DFT results

At the r2SCAN+rVV10 level, the reaction MoO2Cl2 → MoO2Cl* + Cl* at a full inhibitor layer of (dimethylamino)trimethylsilane (bound by SiMe3(NMe2) + F* → C2H6N* + SiC3H9F; 2.5 per nm²), less one molecule per cell, on a-HfO₂ with 6.7 F/nm² (1.19 nm² supercell) (remark: one patch of a glass that a learned potential made; the slab has a lower form) shows a transition-state Mo–F distance (reacting atoms) of 2.20 Å, a transition-state Cl–Hf distance (reacting atoms) of 2.63 Å, a transition-state Mo–Cl distance (reacting atoms) of 2.92 Å and a transition-state F–Hf distance (reacting atoms) of 2.49 Å.